DFT results

## rock salt CdSe, under biaxial strain of -2% in the (001) plane
DFT-HSE06 results
remark: doubtful
theoretical smallest direct gap: 2.044 eV
measured: unstrained CdSe (P63mc): band gap 1.8 eV (295 K)

## tetragonal Ca$_{3}$BeN$_{2}$O (space group P4/mmm, tetragonal)
PET-OMAD-S (machine-learned potential) results
remark: without LO-TO splitting
top optical phonon: 1235 cm-1

## monoclinic Ga$_{2}$TeSe (space group Pm, monoclinic)
DFT (LDA) results
remark: doubtful
mean electron mass: 0.25 m_e

## tetragonal Tl$_{2}$WO$_{4}$ (space group I$\bar{4}$2m, tetragonal)
DFT-HSE06 results
volume: 28.0 Å³/atom

## CsK2Br3 (space group I4/mmm)
DFT-PBEsol results
remark: doubtful
hole mass (harmonic mean over directions): 1.348 m_e

## tetragonal Zr$_{2}$InAl (space group P4/mmm, tetragonal)
DFT-HSE06 results
energy of formation: -0.48 eV/atom

## monoclinic BAl$_{2}$N$_{3}$ (space group Cc, monoclinic), under biaxial strain of -1% in the (100) plane
DFT-r2SCAN results
remark: without LO-TO splitting
top optical phonon: 879 cm-1

## tetragonal ZnAlBO$_{4}$ (space group I$\bar{4}$, tetragonal), under biaxial strain of -1.6% in the (001) plane
DFT-r2SCAN results
theoretical band gap: 4.84 eV